Relaxed structures from a DFT study of Si on Te's site in Bi3SbTe6 (R-3m)

They can include metastable forms and reference structures, such as a clean host or a free molecule. Learned potentials proposed many of the starting structures, and made any amorphous part.

A periodic cell (Bi18Sb6SiTe35, charge +4), relaxed in r2SCAN+rVV10:
60
Lattice="-4.3691 -2.5225 -10.4233 8.7383 5.045 -10.4233 0 -15.1351 0" pbc="T T T"
Sb 4.309 -7.579 -18.854
Bi 4.275 -0.052 -18.742
Te 4.51 -10.062 -17.184
Te 2.217 -6.431 -17.014
Te 2.066 1.19 -17.039
Te 4.288 -2.529 -16.904
Te -0.067 -5.05 -14.339
Te -0.006 -12.68 -14.151
Te 4.344 -5.208 -14.221
Te 2.127 -1.241 -14.153
Te 2.179 -8.839 -14.084
Te 6.545 -1.265 -14.085
Te 6.401 -8.939 -14.015
Bi -2.286 -11.34 -12.593
Bi 2.143 -3.883 -12.596
Bi -0.099 -7.496 -12.544
Bi 6.572 -3.91 -12.544
Bi -2.168 -3.797 -12.499
Sb -0.028 -0.024 -12.457
Bi 1.94 -11.282 -12.259
Sb 4.223 -7.549 -12.304
Bi 4.311 -0.25 -12.259
Bi 6.566 3.785 -12.051
Te -2.243 -13.818 -10.508
Te 0.023 -2.607 -10.508
Te -0.075 -10.072 -10.445
Te 6.517 -6.352 -10.399
Te -2.24 -6.319 -10.403
Te 2.146 -6.323 -10.427
Te 4.35 -2.607 -10.446
Te 8.705 -2.552 -10.424
Te 2.113 1.218 -10.375
Te 8.674 5.007 -10.415
Te 4.294 -10.062 -10.275
Te 6.539 1.176 -10.277
Bi -2.09 -1.215 -8.654
Bi -0.087 -12.506 -8.433
Sb -0.046 -5.095 -8.428
Bi 2.235 -1.396 -8.438
Bi 6.46 -8.891 -8.316
Sb 4.289 2.472 -8.349
Bi -2.335 -8.774 -8.243
Bi 2.111 -8.823 -8.222
Bi 4.343 -5.209 -8.24
Bi 6.522 -1.332 -8.224
Te -2.092 -3.685 -6.757
Te -2.301 -11.402 -6.668
Te 2.079 -3.864 -6.67
Te -0.012 -0.008 -6.687
Te 2.159 -11.42 -6.631
Te -0.09 -7.478 -6.589
Te 4.297 0.007 -6.631
Te 4.327 -7.64 -6.476
Si -1.959 -16.243 -5.214
Te -0.032 -10.146 -3.915
Te 2.032 -6.25 -3.802
Te 2.215 1.274 -3.772
Te -0.173 -2.605 -3.598
Bi 0.007 -12.593 -2.071
Sb -0.055 -5.177 -1.887

A periodic cell (Bi18Sb6SiTe35, charge +4), relaxed in r2SCAN+rVV10:
60
Lattice="-4.3691 -2.5225 -10.4233 8.7383 5.045 -10.4233 0 -15.1351 0" pbc="T T T"
Sb 4.373 -7.604 -18.92
Bi 4.355 0.015 -18.824
Te 4.393 -10.054 -17.176
Te 2.266 -6.367 -17.143
Te 4.358 -2.516 -17.058
Te 2.188 -13.869 -17.026
Te -0.05 -12.646 -14.276
Te 6.544 -8.756 -14.276
Te 2.19 -8.735 -14.287
Te 0.018 -5.068 -14.306
Te 2.125 -1.289 -14.277
Te 6.637 -1.307 -14.287
Te 4.378 -5.155 -14.231
Bi 1.933 -11.178 -12.594
Sb 4.386 -7.55 -12.552
Bi 4.389 -0.306 -12.597
Sb 0.004 0.003 -12.582
Bi 6.835 3.947 -12.561
Bi -2.263 -11.319 -12.513
Bi -0.031 -7.512 -12.513
Bi 2.168 -3.869 -12.512
Bi -2.083 -3.783 -12.532
Bi 6.587 -3.841 -12.509
Si 4.351 2.503 -11.524
Te -2.144 -13.844 -10.493
Te 0.031 -10.102 -10.521
Te -2.214 -6.296 -10.491
Te 2.2 -6.314 -10.486
Te 6.542 -6.336 -10.49
Te 0.041 -2.499 -10.497
Te 4.371 -2.492 -10.52
Te 4.334 -10.206 -10.412
Te 2.241 1.293 -10.438
Te 6.44 1.287 -10.414
Sb -0.03 -5.024 -8.501
Bi -2.105 -16.349 -8.419
Bi -0.028 -12.58 -8.362
Bi -2.268 -8.781 -8.383
Bi 2.142 -8.825 -8.356
Bi 6.558 -8.847 -8.403
Bi 4.363 -5.136 -8.379
Bi 2.193 -1.301 -8.359
Bi 6.531 -1.301 -8.356
Sb 4.337 2.502 -8.046
Te -2.139 -3.783 -6.753
Te -2.267 -11.387 -6.724
Te -0.012 -7.462 -6.723
Te 2.104 -3.837 -6.719
Te 0.015 -15.12 -6.636
Te 2.177 -11.336 -6.563
Te 4.368 -7.581 -6.633
Te 4.376 -0.016 -6.562
Te -0.01 -10.059 -3.884
Te 0.059 -2.564 -3.855
Te 2.263 -13.826 -3.821
Te 2.095 -6.243 -3.812
Bi 0.048 -12.52 -2.108
Sb 0.022 -5.037 -2.136
Te -0.003 -7.546 -0.061
Te 0.001 -0.001 -0.106

A periodic cell (Bi18Sb6SiTe35, charge +3, atomic moments summing to 0.6 μB), relaxed in r2SCAN+rVV10 with forces of up to 0.11 eV/Å left:
60
Lattice="-4.3691 -2.5225 -10.4233 8.7383 5.045 -10.4233 0 -15.1351 0" pbc="T T T"
Sb 4.371 -7.536 -18.779
Bi 4.495 -0.059 -18.843
Te 2.203 -13.831 -17.247
Te 4.4 -10.005 -17.099
Te 2.279 -6.324 -17.064
Te 4.388 -2.492 -16.992
Si 2.512 -13.665 -14.62
Te 0.052 -5.043 -14.261
Te 0.097 -12.717 -14.17
Te 2.284 -8.815 -14.175
Te 6.521 -8.807 -14.179
Te 4.373 -5.103 -14.195
Te 6.602 -1.174 -14.159
Te 2.151 -1.144 -14.142
Bi 6.582 -3.759 -12.564
Bi 0.044 -7.576 -12.532
Sb 4.425 -7.557 -12.486
Bi -2.138 -3.828 -12.511
Bi 2.226 -11.311 -12.391
Bi 2.185 -3.923 -12.367
Bi 6.651 -11.259 -12.312
Bi -2.295 -11.249 -12.326
Sb -0.11 -0.076 -12.299
Bi 4.411 -0.099 -12.277
Te 4.403 -2.477 -10.462
Te -2.176 -13.866 -10.436
Te -4.345 -10.058 -10.448
Te 0.056 -10.092 -10.429
Te 4.365 -10.05 -10.414
Te -2.133 -6.308 -10.423
Te 2.227 -6.296 -10.431
Te 6.57 -6.239 -10.437
Te 0.006 -2.518 -10.434
Te 6.584 1.266 -10.396
Te 2.198 -13.855 -10.342
Sb 4.265 -12.652 -8.505
Bi 6.569 -8.68 -8.454
Sb 0.028 -5.062 -8.367
Bi -2.116 -16.355 -8.3
Bi -0.025 -12.604 -8.329
Bi 2.198 -8.866 -8.296
Bi -2.183 -8.825 -8.338
Bi 4.368 -5.098 -8.285
Bi 2.165 -1.274 -8.329
Bi 6.54 -1.192 -8.272
Te -2.092 -3.791 -6.669
Te 4.356 0.117 -6.654
Te 0.026 -15.113 -6.552
Te -2.233 -11.367 -6.617
Te 2.257 -11.403 -6.645
Te 4.394 -7.567 -6.571
Te 0.021 -7.474 -6.64
Te 2.147 -3.807 -6.616
Te 0.056 -10.036 -3.842
Te 2.132 -6.255 -3.753
Te -0.019 -2.545 -3.756
Te 2.258 1.301 -3.718
Bi 0 -12.537 -2.08
Sb 0.029 -4.983 -2.052
Te -0.012 -15.135 -0.064

A periodic cell (Bi18Sb6SiTe35, charge +3, atomic moments summing to 0.6 μB), relaxed in r2SCAN+rVV10:
60
Lattice="-4.3691 -2.5225 -10.4233 8.7383 5.045 -10.4233 0 -15.1351 0" pbc="T T T"
Te 4.365 -5.054 -20.808
Sb 4.343 -7.515 -18.845
Bi 4.301 -0.003 -18.754
Te 4.515 -10.035 -17.143
Te 2.091 -13.921 -17.034
Te 2.248 -6.371 -17.013
Te 4.322 -2.497 -16.921
Te -0.049 -5.023 -14.287
Te 4.353 -5.15 -14.187
Te 0.037 -12.654 -14.123
Te 2.222 -8.811 -14.062
Te 2.152 -1.195 -14.131
Te 6.576 -1.222 -14.065
Te 6.408 -8.896 -14
Bi -2.238 -11.333 -12.554
Bi 2.153 -3.822 -12.557
Bi -0.063 -7.492 -12.509
Bi 6.584 -3.862 -12.508
Bi -2.202 -3.786 -12.451
Sb -0.015 -15.137 -12.434
Bi 6.293 -11.488 -12.309
Bi 2.044 -11.285 -12.258
Sb 4.264 -7.514 -12.297
Bi 4.35 -0.135 -12.263
Te -2.22 -13.801 -10.476
Te 8.619 -10.147 -10.459
Te 0.035 -2.573 -10.468
Te -0.017 -10.084 -10.423
Te -2.201 -6.295 -10.376
Te 2.163 -6.288 -10.39
Te 6.547 -6.306 -10.374
Te 4.352 -2.522 -10.425
Te 2.133 -13.891 -10.344
Te 4.335 -10.034 -10.281
Te 6.573 1.223 -10.288
Bi -2.235 -16.418 -8.719
Bi -0.081 -12.541 -8.373
Sb -0.006 -5.064 -8.394
Bi 2.2 -1.359 -8.39
Sb 4.298 -12.648 -8.34
Bi 6.498 -8.891 -8.336
Bi -2.283 -8.757 -8.243
Bi 2.141 -8.811 -8.23
Bi 4.372 -5.152 -8.244
Bi 6.535 -1.282 -8.242
Te -0.072 -15.163 -6.654
Te -2.08 -3.666 -6.714
Te -2.278 -11.362 -6.629
Te 2.193 -11.401 -6.614
Te -0.043 -7.462 -6.575
Te 2.114 -3.84 -6.628
Te 4.315 0.048 -6.616
Te 4.364 -7.61 -6.498
Si -2.097 -16.239 -5.23
Te -0.009 -10.124 -3.858
Te 2.075 -6.242 -3.775
Te 2.227 1.286 -3.736
Te -0.155 -2.6 -3.589
Bi 0.012 -12.609 -2.024
Sb -0.017 -5.11 -1.9

A periodic cell (Bi18Sb6SiTe35, charge +2), relaxed in r2SCAN+rVV10:
60
Lattice="-4.3691 -2.5225 -10.4233 8.7383 5.045 -10.4233 0 -15.1351 0" pbc="T T T"
Sb 4.372 -7.513 -18.865
Bi 4.35 -0.054 -18.662
Te 4.296 -9.904 -17.106
Te 2.285 -6.307 -17.08
Te 4.428 -2.565 -17.019
Te 2.142 -13.87 -16.913
Te 6.015 1.692 -16.329
Si 3.797 1.987 -15.007
Te 2.228 -8.77 -14.26
Te -0.019 -12.683 -14.239
Te 6.535 -8.832 -14.178
Te 0.035 -5.068 -14.207
Te 4.368 -5.114 -14.163
Te 2.06 -1.389 -14.231
Te 6.64 -1.263 -14.229
Bi 2.405 -11.456 -13.002
Bi 4.292 0.052 -12.932
Sb 4.456 -7.616 -12.56
Bi -0.035 -7.598 -12.455
Bi -2.092 -3.823 -12.454
Bi 6.577 -3.764 -12.466
Sb 0.003 -0.042 -12.457
Bi -2.175 -11.334 -12.395
Bi 2.191 -3.811 -12.379
Bi 6.738 3.878 -12.224
Te 0.079 -10.151 -10.452
Te -2.177 -13.947 -10.402
Te 4.357 -10.117 -10.434
Te -2.192 -6.32 -10.443
Te 6.531 -6.329 -10.422
Te -0.014 -2.5 -10.403
Te 4.404 -2.468 -10.428
Te 2.253 1.288 -10.387
Te 2.176 -6.322 -10.325
Te 6.647 1.334 -10.258
Bi -2.101 -8.884 -8.459
Sb 0.241 -5.174 -8.528
Sb 4.213 2.399 -8.521
Bi -0.005 -12.625 -8.396
Bi 6.463 -8.769 -8.411
Bi 4.443 -4.967 -8.394
Bi 2.164 -1.295 -8.443
Bi 2.237 -8.916 -8.316
Bi 6.58 -1.24 -8.326
Bi -2.227 -16.325 -8.06
Te -2.239 -11.394 -6.687
Te 2.217 -11.449 -6.656
Te 0.06 -7.537 -6.714
Te 2.135 -3.846 -6.692
Te 4.327 0.039 -6.701
Te 4.365 -7.544 -6.606
Te 0.04 0.023 -6.545
Te 0.028 -10.06 -3.813
Te 2.111 -6.283 -3.73
Te 0.055 -2.546 -3.698
Te 2.289 1.305 -3.738
Bi 0.055 -12.534 -2.062
Sb 0.037 -5.015 -2.001
Te 0.004 -15.126 -0.03
Te 0.013 -7.548 -0.028

A periodic cell (Bi18Sb6SiTe35, charge +2), relaxed in r2SCAN+rVV10:
60
Lattice="-4.3691 -2.5225 -10.4233 8.7383 5.045 -10.4233 0 -15.1351 0" pbc="T T T"
Te 4.344 -5.096 -20.776
Sb 4.335 -7.408 -18.95
Bi 4.395 -0.08 -18.717
Te 2.242 -6.337 -17.092
Te 2.234 -13.786 -16.97
Te 4.315 -10.226 -16.952
Te 4.399 -2.559 -16.994
Si 4.077 -12.483 -15.534
Te -0.056 -12.695 -14.235
Te 2.212 -8.794 -14.221
Te 0.017 -5.09 -14.245
Te 4.348 -5.136 -14.195
Te 6.585 -1.233 -14.152
Te 6.484 -8.849 -14.13
Te 2.162 -1.204 -14.12
Bi 2.441 -11.5 -13.137
Bi 6.586 -3.841 -12.559
Bi -2.097 -3.822 -12.496
Bi 2.148 -3.845 -12.453
Sb -0.019 -0.047 -12.456
Bi -2.143 -11.375 -12.422
Bi 0.005 -7.595 -12.391
Sb 4.368 -7.573 -12.448
Bi 4.373 -0.187 -12.273
Bi 6.676 3.853 -12.241
Te 4.37 -2.522 -10.457
Te 8.719 5 -10.459
Te -2.22 -13.914 -10.395
Te 2.186 -13.853 -10.371
Te 0.05 -10.147 -10.427
Te 4.327 -10.103 -10.417
Te -2.192 -6.315 -10.401
Te 2.157 -6.292 -10.404
Te 6.505 -6.305 -10.448
Te -0.021 -2.524 -10.443
Te 6.565 1.253 -10.344
Sb 4.187 -12.7 -8.552
Bi 6.434 -8.855 -8.482
Bi -0.087 -12.625 -8.357
Bi -2.108 -8.856 -8.446
Sb -0.04 -5.055 -8.367
Bi 2.152 -1.266 -8.369
Bi 2.135 -8.866 -8.349
Bi 4.318 -5.132 -8.259
Bi 6.562 -1.221 -8.272
Bi -2.15 -1.276 -8.217
Te -2.296 -11.394 -6.683
Te 2.196 -11.42 -6.689
Te -0.007 -7.496 -6.66
Te 4.319 0.092 -6.672
Te 4.345 -7.617 -6.586
Te 2.095 -3.83 -6.633
Te -2.209 -3.799 -6.532
Te 0.01 -0.006 -6.545
Te 0.04 -10.113 -3.832
Te 2.128 -6.297 -3.728
Te -0.025 -2.586 -3.733
Te 2.258 1.291 -3.742
Sb 0.014 -5.008 -2.095
Bi -0.011 -12.571 -2.041

A periodic cell (Bi18Sb6SiTe35, charge +2, atomic moments summing to 1.2 μB), relaxed in r2SCAN+rVV10:
60
Lattice="-4.3691 -2.5225 -10.4233 8.7383 5.045 -10.4233 0 -15.1351 0" pbc="T T T"
Te 4.377 -5.14 -20.764
Sb 4.364 -7.516 -18.838
Bi 4.349 -0.09 -18.817
Te 2.262 -6.338 -17.086
Te 4.396 -2.557 -17.033
Te 4.342 -10.267 -16.857
Te 2.254 1.284 -16.941
Si 4.248 2.303 -15.497
Te 0.029 -12.662 -14.16
Te 2.241 -8.805 -14.17
Te 0.023 -5.03 -14.226
Te 2.141 -1.23 -14.203
Te 6.607 -1.241 -14.193
Te 6.49 -8.83 -14.133
Te 4.351 -5.112 -14.147
Bi 4.393 0.222 -12.858
Bi 2.28 -11.36 -12.585
Sb -0.012 -15.13 -12.479
Bi -0.01 -7.561 -12.471
Sb 4.404 -7.585 -12.482
Bi -2.123 -3.813 -12.463
Bi -2.174 -11.362 -12.429
Bi 2.201 -3.763 -12.417
Bi 6.544 -3.796 -12.428
Bi 6.657 -11.281 -12.227
Te 0.1 -10.14 -10.48
Te 4.377 -2.401 -10.482
Te -2.182 -13.915 -10.407
Te 4.361 -10.077 -10.37
Te -2.198 -6.34 -10.411
Te 2.124 -6.275 -10.351
Te 6.542 -6.314 -10.41
Te -0.038 -2.518 -10.394
Te 6.538 1.243 -10.387
Te 2.22 1.266 -10.361
Te 8.706 5.027 -10.448
Sb 0.089 -5.117 -8.47
Sb 4.199 2.41 -8.535
Bi -0.015 -12.625 -8.369
Bi -2.142 -8.858 -8.369
Bi 4.39 -4.974 -8.419
Bi 2.168 -1.311 -8.375
Bi 2.202 -8.851 -8.31
Bi 6.499 -8.795 -8.326
Bi 6.545 -1.263 -8.336
Bi -2.159 -1.252 -8.215
Te -2.259 -11.406 -6.652
Te 2.238 -11.422 -6.66
Te 0.023 -7.493 -6.662
Te 2.113 -3.846 -6.674
Te 4.334 0.062 -6.677
Te 4.361 -7.516 -6.606
Te 0.018 -0.003 -6.558
Te -2.325 -3.758 -6.481
Te 0.009 -10.076 -3.8
Te 2.111 -6.291 -3.729
Te -0.04 -2.589 -3.701
Te 2.266 1.298 -3.743
Bi 0.022 -12.544 -2.048
Sb -0.002 -5.025 -2.043

A periodic cell (Bi18Sb6SiTe35, charge +2), relaxed in r2SCAN+rVV10:
60
Lattice="-4.3691 -2.5225 -10.4233 8.7383 5.045 -10.4233 0 -15.1351 0" pbc="T T T"
Te 4.371 -12.596 -20.824
Bi 4.497 -0.082 -18.862
Sb 4.39 -7.493 -18.761
Te 2.191 -13.864 -17.292
Te 4.429 -9.977 -17.095
Te 2.278 -6.299 -17.055
Te 4.41 -2.52 -17.025
Si 2.596 1.349 -14.728
Te 2.319 -8.78 -14.174
Te -0.006 -5.055 -14.218
Te 4.38 -5.07 -14.198
Te 6.615 -1.208 -14.176
Te 0.262 -12.674 -14.132
Te 6.499 -8.805 -14.139
Te 2.144 -1.243 -14.15
Bi 6.615 -3.767 -12.558
Bi 2.689 -11.3 -12.489
Bi 0.048 -7.609 -12.486
Sb 4.424 -7.492 -12.498
Bi -2.24 -3.799 -12.49
Bi 6.254 -11.305 -12.417
Sb -0.049 -0.03 -12.378
Bi -2.253 -11.254 -12.309
Bi 2.152 -3.941 -12.346
Bi 4.419 -0.151 -12.281
Te -0.006 -2.5 -10.454
Te 4.402 -2.497 -10.466
Te -2.134 -13.858 -10.445
Te 2.221 -13.812 -10.383
Te -4.331 -10.072 -10.441
Te 0.071 -10.088 -10.394
Te -2.126 -6.306 -10.435
Te 2.207 -6.28 -10.393
Te 6.569 -6.221 -10.398
Te 6.549 1.274 -10.408
Te 4.372 -9.967 -10.334
Sb 4.224 -12.675 -8.483
Bi -2.125 -8.86 -8.43
Bi 6.627 -8.636 -8.424
Bi -2.229 -1.296 -8.434
Bi 2.1 -1.251 -8.351
Bi -0.037 -12.641 -8.321
Bi 4.356 -5.085 -8.257
Sb 0.031 -5.05 -8.339
Bi 6.543 -1.169 -8.27
Bi 2.152 -8.858 -8.249
Te -2.111 -3.806 -6.683
Te 4.329 0.11 -6.656
Te -0.018 -15.139 -6.59
Te -2.203 -11.35 -6.618
Te 2.239 -11.395 -6.616
Te -0.009 -7.475 -6.613
Te 2.137 -3.761 -6.607
Te 4.397 -7.536 -6.547
Te 0.08 -10.08 -3.799
Te 2.224 -13.827 -3.709
Te 2.138 -6.245 -3.741
Te -0.139 -2.522 -3.74
Sb 0.01 -4.958 -2.079
Bi 0.015 -12.595 -2.007

A periodic cell (Bi18Sb6SiTe35, charge +1, atomic moments summing to 0.6 μB), relaxed in r2SCAN+rVV10:
60
Lattice="-4.3691 -2.5225 -10.4233 8.7383 5.045 -10.4233 0 -15.1351 0" pbc="T T T"
Te 4.38 -5.051 -20.789
Sb 4.38 -7.297 -18.97
Bi 4.327 -0.058 -18.902
Te 2.25 -6.27 -17.164
Te 2.042 1.154 -17.14
Te 4.346 -2.51 -17.034
Te 4.335 -10.942 -16.355
Te 2.107 -1.201 -14.261
Te 6.629 -1.234 -14.285
Te 0.028 -12.654 -14.21
Te 2.244 -8.734 -14.229
Te 6.534 -8.725 -14.197
Te 4.349 -5.08 -14.18
Te 0.006 -5.004 -14.222
Si 4.413 -12.372 -14.147
Bi 4.381 0.203 -12.878
Bi 2.295 -11.307 -12.638
Bi 6.5 -11.268 -12.572
Bi -2.134 -11.346 -12.456
Bi 0.032 -7.539 -12.493
Bi 6.542 -3.79 -12.483
Bi -2.16 -3.727 -12.464
Sb 0.031 -15.055 -12.437
Sb 4.394 -7.492 -12.434
Bi 2.198 -3.741 -12.445
Te 2.193 -13.862 -10.479
Te 2.199 -6.296 -10.474
Te 6.537 -6.298 -10.484
Te 4.367 -2.468 -10.455
Te 6.523 1.29 -10.46
Te -4.344 -17.626 -10.363
Te -2.149 -13.871 -10.445
Te -0.016 -10.041 -10.393
Te 4.429 -10.043 -10.358
Te -2.214 -6.309 -10.447
Te -0.063 -2.489 -10.368
Bi 0.009 -12.63 -8.456
Sb 4.319 -12.637 -8.454
Bi 4.373 -4.97 -8.461
Bi -2.111 -8.761 -8.367
Sb 0.03 -5.055 -8.409
Bi 2.146 -1.232 -8.423
Bi 6.509 -1.157 -8.376
Bi 6.5 -8.917 -8.29
Bi 2.205 -8.818 -8.349
Bi -2.242 -1.386 -8.202
Te -2.26 -11.362 -6.724
Te 2.234 -11.39 -6.696
Te -2.083 -3.935 -6.691
Te 2.145 -3.793 -6.7
Te 4.324 0.089 -6.677
Te 0.016 -15.116 -6.614
Te 0.044 -7.495 -6.628
Te 4.348 -7.536 -6.613
Te 0.022 -10.083 -3.803
Te 2.126 -6.247 -3.789
Te 0 -2.518 -3.814
Te 2.267 -13.805 -3.744
Sb 0.006 -4.929 -2.174
Bi 0.02 -12.568 -2.026

A periodic cell (Bi18Sb6SiTe35, charge +1, atomic moments summing to 0.6 μB), relaxed in r2SCAN+rVV10:
60
Lattice="-4.3691 -2.5225 -10.4233 8.7383 5.045 -10.4233 0 -15.1351 0" pbc="T T T"
Sb 4.375 -7.523 -18.844
Bi 4.331 -0.022 -18.679
Te 4.308 -9.933 -17.097
Te 2.28 -6.308 -17.072
Te 4.414 -2.552 -17.024
Te 2.136 -13.878 -16.942
Te 6.069 1.622 -16.427
Si 3.88 2.016 -15.024
Te 2.24 -8.772 -14.254
Te 0.036 -12.681 -14.213
Te 6.519 -8.85 -14.166
Te 4.365 -5.111 -14.163
Te 0.012 -5.048 -14.188
Te 2.084 -1.339 -14.203
Te 6.642 -1.269 -14.232
Bi 2.531 -11.45 -12.99
Bi 4.356 0.125 -12.903
Sb 4.45 -7.607 -12.551
Bi -0.043 -7.588 -12.45
Bi 6.58 -3.77 -12.46
Bi -2.146 -11.338 -12.401
Bi -2.137 -3.8 -12.433
Bi 2.194 -3.783 -12.382
Sb 0.033 -0.014 -12.439
Bi 6.594 3.785 -12.325
Te -2.168 -13.929 -10.4
Te 0.076 -10.133 -10.439
Te 4.341 -10.105 -10.415
Te 8.698 -10.101 -10.426
Te -2.202 -6.327 -10.449
Te 6.522 -6.327 -10.418
Te -0.018 -2.502 -10.408
Te 4.401 -2.477 -10.424
Te 2.247 1.289 -10.401
Te 2.15 -6.305 -10.305
Te 6.625 1.304 -10.299
Bi -2.105 -8.881 -8.46
Sb 0.212 -5.162 -8.492
Sb 4.252 2.426 -8.489
Bi 0.011 -12.639 -8.407
Bi 6.473 -8.784 -8.407
Bi 4.438 -4.962 -8.396
Bi 2.162 -1.267 -8.449
Bi 2.24 -8.908 -8.3
Bi 6.582 -1.235 -8.328
Bi -2.27 -16.373 -8.164
Te -2.233 -11.396 -6.687
Te 0.048 -7.535 -6.696
Te 2.129 -3.834 -6.694
Te 4.336 0.049 -6.694
Te 2.238 -11.45 -6.642
Te 4.37 -7.54 -6.594
Te 0.016 0.007 -6.592
Te 0.035 -10.085 -3.784
Te 2.115 -6.286 -3.735
Te 0.001 -2.548 -3.702
Te 2.278 1.299 -3.721
Bi 0.056 -12.576 -2.028
Sb 0.025 -5.019 -2.006
Te 0.017 -7.563 -0.025

A periodic cell (Bi18Sb6SiTe35, charge +2), relaxed in r2SCAN+rVV10:
60
Lattice="-4.3691 -2.5225 -10.4233 8.7383 5.045 -10.4233 0 -15.1351 0" pbc="T T T"
Bi 4.305 -0.079 -18.881
Sb 4.369 -7.588 -18.821
Te 2.271 -6.347 -17.092
Te 4.356 -10.053 -16.987
Te 4.344 -2.521 -17.012
Te 2.295 1.264 -16.961
Si 4.299 2.205 -15.452
Te 0.019 -5.002 -14.258
Te 2.239 -8.808 -14.159
Te 6.514 -8.817 -14.162
Te 4.368 -5.098 -14.155
Te 2.101 -1.299 -14.244
Te 6.627 -1.27 -14.222
Te 0.064 -12.665 -14.134
Bi 4.379 0.27 -13.159
Bi -0.028 -7.515 -12.555
Sb -0.016 -15.134 -12.47
Bi -2.23 -11.357 -12.454
Sb 4.438 -7.574 -12.534
Bi -2.133 -3.821 -12.463
Bi 2.197 -3.751 -12.415
Bi 6.558 -3.774 -12.399
Bi 2.058 -11.251 -12.298
Bi 6.693 3.863 -12.242
Te -2.17 -13.898 -10.451
Te 0.028 -10.098 -10.463
Te 8.712 -10.082 -10.465
Te -2.19 -6.345 -10.45
Te -4.342 -10.114 -10.42
Te 6.563 -6.317 -10.408
Te -0.029 -2.534 -10.401
Te 4.37 -2.458 -10.432
Te 6.55 1.247 -10.402
Te 2.233 1.255 -10.368
Te 4.385 -10.074 -10.348
Te 2.144 -6.308 -10.343
Sb 0.163 -5.152 -8.534
Sb 4.227 2.406 -8.548
Bi 0.009 -12.645 -8.371
Bi 4.415 -4.966 -8.449
Bi 2.149 -1.332 -8.373
Bi 6.523 -1.286 -8.358
Bi 2.244 -8.853 -8.265
Bi -2.257 -8.826 -8.268
Bi 6.514 -8.77 -8.299
Bi -2.176 -16.358 -8.184
Te 2.259 -11.445 -6.665
Te 0.025 -7.506 -6.673
Te 2.118 -3.857 -6.69
Te 4.335 0.034 -6.7
Te -2.246 -11.406 -6.647
Te 4.375 -7.53 -6.573
Te -2.365 -3.718 -6.453
Te 0.026 0.007 -6.543
Te -0.001 -10.057 -3.832
Te 2.109 -6.277 -3.774
Te -0.03 -2.567 -3.707
Te 2.277 1.304 -3.746
Bi 0.044 -12.517 -2.08
Sb 0.015 -5.035 -2.021

A periodic cell (Bi36Sb12SiTe71, charge -1, atomic moments summing to 0.5 μB), relaxed in r2SCAN+rVV10:
120
Lattice="-4.3691 -12.6126 10.4233 -13.1074 2.5225 10.4233 -13.1074 -2.5225 -10.4233" pbc="T T T"
Te -13.108 -2.52 -10.413
Te -15.325 -3.8 -6.621
Te -10.908 -3.787 -6.621
Te -15.358 -6.257 -3.783
Te -17.47 -2.601 -3.788
Te -8.724 -2.585 -3.785
Si -13.094 -2.511 -3.839
Bi -13.115 -4.852 -2.304
Bi -15.135 -1.365 -2.303
Bi -11.074 -1.348 -2.308
Bi -15.284 -8.816 -2.026
Sb -17.471 -5.039 -1.996
Sb -8.757 -5.03 -2.004
Bi -19.65 -1.26 -2.031
Bi -6.563 -1.258 -2.033
Te -19.663 -11.354 0.014
Te -15.29 -11.346 -0.003
Te -21.849 -7.566 0.011
Te -17.48 -7.578 0.017
Te -8.732 -7.551 -0.002
Te -13.097 -7.549 0.012
Te -24.036 -3.779 0.014
Te -19.677 -3.776 0.016
Te -15.287 -3.778 0.006
Te -10.926 -3.773 0.01
Te -6.539 -3.773 0.016
Te -17.461 0.002 0.004
Te -13.103 -0.007 0.002
Te -8.75 -0.003 0.018
Te -4.37 -0.002 0.008
Bi -13.096 -10.048 2.019
Bi -24.034 -6.293 2.049
Bi -15.278 -6.265 2.017
Bi -10.918 -6.269 2.013
Bi -17.439 -2.523 2.015
Sb -13.101 -2.513 2.008
Bi -8.772 -2.537 2.018
Bi -19.672 -13.859 2.079
Bi -15.254 -13.843 2.077
Bi -21.843 -10.114 2.061
Sb -17.459 -10.088 2.06
Bi -19.638 -6.289 2.055
Bi -6.57 -6.296 2.059
Bi -26.209 -2.51 2.069
Sb -21.837 -2.498 2.06
Sb -4.372 -2.508 2.062
Te -15.352 -8.856 3.747
Te -10.866 -8.857 3.748
Te -13.109 -4.978 3.75
Te -19.716 -1.293 3.748
Te -21.86 -12.619 3.821
Te -17.479 -12.594 3.801
Te -13.091 -12.602 3.802
Te -24.099 -8.867 3.756
Te -19.605 -8.861 3.76
Te -6.622 -8.867 3.763
Te -26.22 -5.045 3.825
Te -21.846 -4.979 3.761
Te -17.47 -5.037 3.806
Te -8.75 -5.045 3.818
Te -4.379 -4.986 3.765
Te -15.236 -1.293 3.752
Te -10.996 -1.3 3.752
Te -6.514 -1.301 3.754
Te -19.579 -11.31 6.639
Te -15.346 -11.306 6.633
Te -21.842 -7.563 6.626
Te -13.103 -7.573 6.617
Te -4.353 -7.553 6.629
Te -23.947 -3.725 6.643
Te -17.477 0.009 6.623
Te -8.723 0.011 6.626
Te -24.076 -11.316 6.677
Te -10.858 -11.312 6.679
Te -6.606 -11.316 6.681
Te -26.207 -7.614 6.681
Te -17.471 -7.633 6.682
Te -8.731 -7.628 6.682
Te -19.715 -3.735 6.689
Te -15.227 -3.744 6.679
Te -10.978 -3.747 6.679
Te -6.485 -3.742 6.696
Te -13.103 -0.057 6.682
Sb -26.218 -10.09 8.413
Bi -21.839 -10.102 8.387
Sb -17.483 -10.117 8.412
Bi -13.12 -10.104 8.385
Sb -8.742 -10.096 8.414
Bi -4.372 -10.079 8.392
Bi -24.033 -6.291 8.392
Bi -19.677 -6.313 8.386
Bi -15.291 -6.318 8.383
Bi -10.94 -6.317 8.387
Bi -6.549 -6.317 8.395
Bi -17.477 -2.51 8.39
Sb -13.115 -2.523 8.415
Bi -8.748 -2.512 8.391
Bi -15.305 1.256 8.398
Bi -10.917 1.256 8.393
Te -26.212 -12.61 10.419
Te -24.017 -8.817 10.408
Te -19.651 -8.829 10.414
Te -15.297 -8.829 10.424
Te -10.927 -8.829 10.427
Te -17.475 -5.044 10.431
Te -13.107 -5.041 10.43
Te -15.289 -1.257 10.436
Bi -23.993 -11.355 12.44
Bi -19.63 -11.362 12.43
Bi -15.323 -11.365 12.439
Bi -10.964 -11.371 12.437
Sb -21.849 -7.565 12.46
Bi -17.48 -7.584 12.48
Sb -13.107 -7.578 12.456
Bi -15.281 -3.774 12.468
Te -17.488 -10.098 14.236
Te -21.843 -10.027 14.165
Te -13.125 -10.034 14.173
Te -15.247 -6.344 14.18
Te -15.228 -8.787 17.105
